Simulation summary

Within PET-OMat-S (machine-learned potential), Ag3InSb2 (space group I4/mmm, tetragonal) is found to have an atomic volume of 24.5 Å³/atom.
YFe2Al2C (space group P4/mmm, tetragonal) was studied in HSE06, where its atomic volume equals 13.4 Å³/atom.
BSiSbN4 (space group R3, rhombohedral) was studied in r2SCAN+rVV10, where its computed E_gap equals 3.05 eV.
Sr4Sb2O (space group I4mm) (+1.2% biaxial strain in the (001) plane) was studied in r2SCAN+D3(BJ)-ATM, where its computed E_gap equals 1.36 eV.
In3PAsBi (space group Imm2, orthorhombic) was studied in PET-MAD-S 1.6 (machine-learned potential), where its atomic volume equals 30.4 Å³/atom.
Within HSE06+D3(BJ), TeSe2 (space group C2, monoclinic) (remark: without LO-TO splitting) is found to have a highest-frequency Γ mode without LO–TO splitting of 213 cm-1.
Within PBEsol, Ta2NbCN2 (space group Ama2, orthorhombic) is found to have a resistivity ρ at 300 K of 24.0 micro-ohm cm.
WMoRu4Ag2 (space group Amm2) was studied in LAK, where its electronic DOS in a window of about ±0.2 eV centered on the Fermi energy equals 0.916 states/eV per atom.
Within PBEsol, gallium(III) arsenate (GaAsO4) (space group I-4, tetragonal) is found to have a ΔHf of -1.54 eV atom⁻¹. Experiment gives GaAsO4 (P3121) a formation enthalpy of -240.6 kcal/mol (298 K).
CuSbSiTe4 (space group I-4, tetragonal) was studied in PBEsol, where its lowest optical phonon frequency at Γ (imaginary shown as negative) equals 40.57 cm-1.
Within AM05, WRh2 (space group Cmcm, orthorhombic) is found to have an electronic DOS in a window of about ±0.2 eV centered on the Fermi energy of 0.642 states/eV per atom.
Within PET-OMat-S (machine-learned potential), CsYSeTe (space group R3m, rhombohedral) is found to have a ΔHf of -1.57 eV atom⁻¹.
Within r²SCAN, TiV2MoO6 (space group R3, rhombohedral) (-1.2% (11-20) biaxial strain) (remark: doubtful: the cells may be in different spin or electronic states, so their differences needn't come from the stated change) is found to have a lowest optical phonon frequency at Γ (imaginary shown as negative) of 161.2 cm-1.
Ti6AgGe (space group P-6m2, hexagonal) (in the unit cell of Ti6AgSn) was studied in LDA+SOC (remark: doubtful: the average over energy may be far from the value at the Fermi level itself, and can even change the other way), where its electronic DOS in a window of about ±0.2 eV centered on the Fermi energy equals 1.265 states/eV per atom.
Mg2Y3Al (space group P-3m1, trigonal) was studied in r²SCAN, where its atomic volume equals 26.0 Å³/atom.
Within MACE-MPA-0 (machine-learned potential), Ti2AlN (space group P63/mmc, hexagonal) (remark: without LO-TO splitting) is found to have a highest-frequency Γ mode without LO–TO splitting of 512 cm-1.
Within r²SCAN, AgZnAsO4 (space group I-4, tetragonal) (remark: without LO-TO splitting) is found to have a highest-frequency Γ mode without LO–TO splitting of 831 cm-1.
Within BEEF-vdW, SrAg2GaZn (space group Imm2) is found to have a ΔHf of -0.25 eV atom⁻¹.
ZrInZn2 (space group P4/mmm) was studied in optB88-vdW, where its ΔHf equals -0.30 eV atom⁻¹.
Zr2BiSb (space group R3m, rhombohedral) was studied in r²SCAN, where its lowest optical phonon frequency at Γ (imaginary shown as negative) equals 105.2 cm-1.
SrZn2Cl4F2 (space group C2/m, monoclinic) was studied in r²SCAN, where its static dielectric constant ε0 equals 7.8.
Ba2ReH7 (space group Cm, monoclinic) (ε_biax = +1.6% in the (001) plane, all other strains zero) was studied in r²SCAN, where its average nearest-neighbor distance equals 1.905 Å, its shortest Re nearest-neighbour distance equals 1.691 Å and its maximum first-shell Re–neighbour separation r_max equals 1.793 Å.
PbSiO4 (space group I-4, tetragonal) was studied in MACE-MPA-0 (machine-learned potential), where its atomic volume equals 19.2 Å³/atom.
Within HSE06, SrCu3S4 (space group Cmmm) is found to have an electronic DOS in a window of about ±0.4 eV centered on the Fermi energy of 0.220 states/eV per atom.
Within rSCAN, ZnAl2B6 (space group P6/mmm, hexagonal) is found to have a ΔHf of 0.02 eV atom⁻¹.
Within r²SCAN, RbLiH2I4 (space group I222, orthorhombic) is found to have a reciprocal of the direction-averaged inverse hole effective mass of 0.815 m_e.
Within PET-OMat-S (machine-learned potential), AuMgCuZn (space group F-43m) is found to have a ΔHf of -0.24 eV atom⁻¹.
AgCuTl2S4 (space group I-42m, tetragonal) (+3.6% (001) biaxial strain) was studied in SG4 (remark: without LO-TO splitting), where its highest-frequency Γ mode without LO–TO splitting equals 281 cm-1.
Within PBEsol, TiNb3C2N2 (space group P4/mmm, tetragonal) is found to have a bulk modulus of 318 GPa.
Within PET-MAD-S 1.6 (machine-learned potential), YScAs (space group P4/nmm) is found to have a GH of 57.39 GPa, a Young's modulus E in the Hill approximation of 137.8 GPa, a second-order elastic constant C11 of 137.2 GPa, a second-order elastic constant C12 of 60.87 GPa, a second-order elastic constant C13 of 33.60 GPa and a second-order elastic constant C33 of 160.7 GPa.
Within PBEsol, Cd3Se2Te (space group P3m1, trigonal) is found to have a ΔHf of -0.48 eV atom⁻¹.
Within DD-RSH-CAM, Ga2SiS (space group I-42d) (+2% uniaxial strain along [100]) (remark: doubtful: the step to a band edge, which was taken from another method's bands, may not hold here) is found to have a computed E_gap of 2.03 eV.